When neutral Ti on the Zn site (Ti_Zn) in Ti₄ZnN₂ (Cmcm, No. 63) (42 atoms per supercell, pure elements as reference) is calculated with AM05 (remark: doubtful: it includes the strain energy of another functional's geometry), the formation energy E_f is 1.92 eV.